Computed values

Task: estimate the r2SCAN result for Sc$_{5}$GaN$_{6}$ (P2/m).
Answer: mean electron effective mass 0.28 electron masses

Q: What does r2SCAN give for BaIn$_{2}$TeSe$_{3}$ (C2) (-1% biaxial strain in the (100) plane)?
A: The longest distance from Ba to its first shell of neighbours is 3.572 Å and the strain normal to the (100) plane is 0.622 %.

Task: estimate the rigid-ion Morse (force field) result for akimotoite (MgSiO3) (R-3) (+4.5% uniaxial strain along [0001]).
Answer: energy relative to the unstrained cell 18.21 meV/atom and uniaxial stress, positive in tension 13.77 GPa

Q: What does r2SCAN give for SrCa$_{2}$As$_{2}$ (P$\bar{3}$m1)?
A: The hole mass (harmonic mean over directions) is 0.608 m_e, the shear modulus (Hill average) is 23.16 GPa, the Young's modulus (Hill average) is 58.28 GPa, the elastic constant C11 is 74.16 GPa and the elastic constant C12 is 32.31 GPa.

Q: What does PBEsol give for HfAuAl (P6$_{3}$/mmc) (remark: without LO-TO splitting)?
A: The highest zone-center phonon frequency is 327 cm⁻¹.

Task: estimate the PBEsol result for AgScSO5 (C2/c) (remark: without LO-TO splitting).
Answer: highest zone-center phonon frequency 1104 cm⁻¹

Task: estimate the PET-OMAD-S (machine-learned potential) result for Nb3C2 (R3m).
Answer: shear modulus (Hill average) 41.88 GPa, Young's modulus (Hill average) 117.7 GPa, elastic constant C11 373.9 GPa, elastic constant C12 113.2 GPa, elastic constant C13 128.5 GPa and elastic constant C33 374.3 GPa

Task: estimate the optB88-vdW result for Hf$_{4}$SnS$_{6}$Se$_{4}$ (P3m1).
Answer: computed band gap 0.56 eV